DFT results

[r2SCAN] Zr5Ge4 (P41212), (110) surface, ending in Zr5Ge4 over 2 Ge: half the trace of the surface stress tensor (tensile positive) = 1.3 N/m
[r²SCAN with HSE06 band edges] CuMg2GaSe4 (I-42m), Mg on Ga's site (remark: further charges may be stable): acceptor level (0/−1) above Ev = 0.51 eV, acceptor level (0/−1) below Ec = 1.70 eV